DFT results

| Formula | System | Method | Remark | Result |
|---|---|---|---|---|
| elementary step Mo(CO)6* → Mo(CO)5* + CO* on Mo(110) at an O precoverage of 4.6 nm⁻² | in-plane cell area 1.75 nm² | rev-vdW-DF2 | this method missed its lab check on clean surfaces' barriers | Ea from the adsorbed reactant 0.31 eV; ETS − E(gas-phase reactant) -3.89 eV; TS energy shift, covered minus clean surface, gas-referenced 0.72 eV |
| amorphous In-Ga-Zn oxide (In:Ga:Zn = 3:1:2) | O atom (bonded to 3 Ga at 1.87 to 2.01 Å), defect-free, quenched sample 3 | HSE06 on r²SCAN geometries | such values missed their lab check; a learned potential made the glass | C_Q (e²qQ/h) of ¹⁷O 5.25 MHz |